r²SCAN+rVV10 gives the etch step (*O)3SiF + HF(g) + NH3(g) → (*O)2SiF2 + *OH + NH3(g) (HF breaking the Si-O back bond, with NH3 as the proton's relay; once the site has reacted with 1 HF) on bare α-quartz SiO2(0001) reconstructed into surface Si–O–Si bridges (supercell cross-section 1.44 nm²) (remark: this method missed its lab check on barriers) an activation barrier relative to the adsorbed reactants of 0.21 eV, a transition-state energy relative to the separated reactants of -0.85 eV, a reverse activation barrier measured from an intermediate state of 0.14 eV and an overall activation barrier including desorption (largest uphill energy difference from any state to a later one) of 0.73 eV.